## H₄MnO₂Br₂ [C2/m, no. 12], neutral Br monovacancy, 36-atom supercell, referenced to the pure elements
DFT (r2SCAN) results
remark: not the ground state; doubtful: it includes the strain energy of another functional's geometry
E_f: 4.24 eV

## Ga₄Ba₃Si₂ [C2/m, no. 12], neutral native Si interstitial, 27-atom supercell, referenced to the pure elements
DFT (LDA) results
remark: doubtful: it includes the strain energy of another functional's geometry
E_f: 0.79 eV

## Ti5Pt3 [P63/mcm], neutral Pt-on-Ti antisite (15-fold site), 32-atom cell, Ti-rich
SOGGA results
remark: doubtful: it includes the strain energy of another functional's geometry
E_f: 2.19 eV

## AgFeI4 [I-4], neutral Ag vacancy, 30-atom cell, from the pure elements
hybrid DFT (HSE06) results
remark: not the ground state; doubtful: it includes the strain energy of another functional's geometry
E_f: 1.54 eV